- InBTeF<sub>4</sub> (F-43m): PBEsol density of states within about 0.2 eV of the Fermi energy 0.079 states/eV per atom